First-principles data

When MgBeTe2 (I-42d, no. 122) (temperature: 300) is calculated with Boltzmann equation in r²SCAN+rVV10, the r2SCAN BTE lattice thermal conductivity at 300 K, averaged over x, y and z is 15.40 W/(m·K), the smallest principal value of the lattice thermal conductivity tensor at 300 K from r²SCAN with van der Waals interactions is 14.2 W/(m·K), the κL,max/κL,min at 300 K (r2SCAN, BTE) is 1.13, the mean fractional phonon linewidth at T = 300 K from r²SCAN Boltzmann transport calculations is 0.48 % and the ratio of coherence conductivity κc to total lattice thermal conductivity κL at 300 K (BTE with the r2SCAN functional) is 0.72 %. We ran Boltzmann equation in r²SCAN+rVV10 on Cu2TiTe3 (Pmmn) (temperature: 300) and found that its r2SCAN BTE lattice thermal conductivity at 300 K, averaged over x, y and z is 1.72 W/(m·K), its κ_lat along the lowest-conductivity axis (T = 300 K, BTE, r²SCAN) is 0.58 W/(m·K), its κL,max/κL,min at 300 K (r2SCAN, BTE) is 4.62, its mean fractional phonon linewidth at T = 300 K from r²SCAN Boltzmann transport calculations is 2.33 % and its ratio of coherence conductivity κc to total lattice thermal conductivity κL at 300 K (BTE with the r2SCAN functional) is 4.35 %. When Ra6LuAc(BO3)6 (R-3, no. 148) (temperature: 300) is calculated with Boltzmann equation in r²SCAN, the r2SCAN BTE lattice thermal conductivity at 300 K, averaged over x, y and z is 0.71 W/(m·K), the κ_lat along the lowest-conductivity axis (T = 300 K, BTE, r²SCAN) is 0.62 W/(m·K), the κL,max/κL,min at 300 K (r2SCAN, BTE) is 1.45, the mean fractional phonon linewidth at T = 300 K from r²SCAN Boltzmann transport calculations is 7.46 % and the ratio of coherence conductivity κc to total lattice thermal conductivity κL at 300 K (BTE with the r2SCAN functional) is 45.35 %. We ran Boltzmann equation in r²SCAN on chalcopyrite CuGaTe2 (temperature: 300) and found that its r2SCAN BTE lattice thermal conductivity at 300 K, averaged over x, y and z is 11.84 W/(m·K), its κ_lat along the lowest-conductivity axis (T = 300 K, BTE, r²SCAN) is 11.84 W/(m·K), its κL,max/κL,min at 300 K (r2SCAN, BTE) is 1.00, its mean fractional phonon linewidth at T = 300 K from r²SCAN Boltzmann transport calculations is 1.01 % and its ratio of coherence conductivity κc to total lattice thermal conductivity κL at 300 K (BTE with the r2SCAN functional) is 1.31 %. Experiment gives it a thermal conductivity of 0.064 W/(cm K) (chalcopyrite). We ran Boltzmann equation in r²SCAN on Tl2CuCdScTe4 (R3m, no. 160) (temperature: 300) and found that its r2SCAN BTE lattice thermal conductivity at 300 K, averaged over x, y and z is 0.66 W/(m·K), its κ_lat along the lowest-conductivity axis (T = 300 K, BTE, r²SCAN) is 0.27 W/(m·K), its κL,max/κL,min at 300 K (r2SCAN, BTE) is 3.21, its mean fractional phonon linewidth at T = 300 K from r²SCAN Boltzmann transport calculations is 4.97 % and its ratio of coherence conductivity κc to total lattice thermal conductivity κL at 300 K (BTE with the r2SCAN functional) is 17.75 %. When LuSi3O (P-3m1, no. 164) (temperature: 300) is calculated with Boltzmann equation in r²SCAN+rVV10, the r2SCAN BTE lattice thermal conductivity at 300 K, averaged over x, y and z is 16.10 W/(m·K), the mode-averaged phonon linewidth normalized by frequency at 300 K in r2SCAN with van der Waals corrections is 0.9 % and the ratio of coherence conductivity κc to total lattice thermal conductivity κL at 300 K (BTE with the r2SCAN functional) is 3.47 %. When Zn4SbAsI2 (I-42m) (temperature: 300) is calculated with Boltzmann equation in r²SCAN+rVV10, the r2SCAN BTE lattice thermal conductivity at 300 K, averaged over x, y and z is 1.94 W/(m·K), the κ_lat along the lowest-conductivity axis (T = 300 K, BTE, r²SCAN) is 1.29 W/(m·K), the κL,max/κL,min at 300 K (r2SCAN, BTE) is 1.76, the mean fractional phonon linewidth at T = 300 K from r²SCAN Boltzmann transport calculations is 4.24 % and the ratio of coherence conductivity κc to total lattice thermal conductivity κL at 300 K (BTE with the r2SCAN functional) is 7.21 %. We ran Boltzmann equation in r²SCAN+rVV10 on zinc-blende CdS (temperature: 300) and found that its r2SCAN BTE lattice thermal conductivity at 300 K, averaged over x, y and z is 12.75 W/(m·K), its κ_lat along the lowest-conductivity axis (T = 300 K, BTE, r²SCAN) is 12.75 W/(m·K), its κL,max/κL,min at 300 K (r2SCAN, BTE) is 1.00, its mode-averaged phonon linewidth normalized by frequency at 300 K in r2SCAN with van der Waals corrections is 0.9 % and its ratio of coherence conductivity κc to total lattice thermal conductivity κL at 300 K (BTE with the r2SCAN functional) is 0.64 %. When CdS (P63mc) is measured, the thermal conductivity is 20 W/(m K) (300 K, approximate). When SnGe2Te3 (P3m1) is calculated with Boltzmann equation in r²SCAN+rVV10 (remark: without scattering by electrons), the r2SCAN BTE lattice thermal conductivity at 300 K, averaged over x, y and z is 1.38 W/(m·K). When BaSr3Zn4Sn19 (R3m, no. 160) (temperature: 300) is calculated with Boltzmann equation in r²SCAN, the r2SCAN BTE lattice thermal conductivity at 300 K, averaged over x, y and z is 0.28 W/(m·K), the κ_lat along the lowest-conductivity axis (T = 300 K, BTE, r²SCAN) is 0.28 W/(m·K), the κL,max/κL,min at 300 K (r2SCAN, BTE) is 1.09, the mean fractional phonon linewidth at T = 300 K from r²SCAN Boltzmann transport calculations is 6.90 % and the ratio of coherence conductivity κc to total lattice thermal conductivity κL at 300 K (BTE with the r2SCAN functional) is 55.00 %. When La5Bi2Th3SbO8Te (P4mm, no. 99) (temperature: 300) is calculated with Boltzmann equation in r²SCAN, the r2SCAN BTE lattice thermal conductivity at 300 K, averaged over x, y and z is 5.31 W/(m·K), the smallest principal value of the lattice thermal conductivity tensor at 300 K calculated with the r²SCAN functional is 1.33 W/(m·K), the lattice thermal conductivity anisotropy κ_max/κ_min at 300 K (r2SCAN) is 5.5, the r2SCAN average phonon linewidth-to-frequency ratio at 300 K is 1.7 % and the ratio of coherence conductivity κc to total lattice thermal conductivity κL at 300 K (BTE with the r2SCAN functional) is 4.24 %. When Pb3BiNiNb3O13 (Cc) (temperature: 300) is calculated with Boltzmann equation in r²SCAN (remark: without scattering by spins), the r2SCAN BTE lattice thermal conductivity at 300 K, averaged over x, y and z is 0.91 W/(m·K), the κ_lat along the lowest-conductivity axis (T = 300 K, BTE, r²SCAN) is 0.82 W/(m·K) and the κL,max/κL,min at 300 K (r2SCAN, BTE) is 1.21.